First-principles data

According to HSE06+D3(BJ), Sn2PtS3Se3 [P3m1, trigonal] (-1.2% uniaxial strain along [0001]) has a calculated bandgap of 0.7 eV.

At the DFT (PBEsol) level, LaSc2In [P4/mmm, tetragonal] shows a calculated bandgap of 0.0 eV.

According to HISS, La2TeSeH2 [P-6m2, hexagonal] has a calculated bandgap of 2.8 eV.

According to hybrid DFT (HSE06), monoclinic HfO2 [P21/c] (at 4 GPa) has a calculated bandgap of 5.7 eV. When HfO2 (monoclinic, P21/c) at ambient pressure is measured, the band gap is 6.0 eV (approximate).

According to mTASK, B2 ZrCo [Pm-3m, cubic] (remark: not the ground state) has a calculated bandgap of 0.0 eV.

According to DFT (PBEsol), Rb2KInBr4 [P2/m, monoclinic] has a calculated bandgap of 2.9 eV.

At the HISS+SOC level, HfPtGa [P6_3/mmc, hexagonal] (remark: doubtful: it relaxed to a cell whose proportions differ from the given one's by over 8%) shows a calculated bandgap of 0.0 eV.

According to hybrid DFT (HSE06), Y3Si2N3O4 [I-4m2, tetragonal] (on the lattice of La3Si2N3O4) has a calculated bandgap of 2.5 eV.